crystal, symmetry, method, result, observed
Pb2In(PO4)(P2O7), P21/c, DFT (r2SCAN), elastic constant C11 146 GPa; elastic constant C12 38.2 GPa; elastic constant C13 37.3 GPa; elastic constant C22 77.8 GPa; elastic constant C23 31.1 GPa; elastic constant C33 117 GPa, -
hexagonal SnInTi4C2, P-6m2, DFT (r2SCAN), elastic constant C11 294 GPa; elastic constant C12 79.2 GPa; elastic constant C13 64.5 GPa; elastic constant C33 272 GPa; elastic constant C44 97.9 GPa, -
hexagonal VTa, P63/mmc, DFT (r2SCAN), elastic constant C11 304 GPa; elastic constant C12 172 GPa; elastic constant C13 151 GPa; elastic constant C33 328 GPa; elastic constant C44 56.6 GPa, -
cubic RuO2, Pa-3, DFT (r2SCAN), elastic constant C11 451 GPa; elastic constant C12 175 GPa; elastic constant C44 175 GPa, "C44 = 144 GPa (cubic Pa-3, Brillouin scattering)"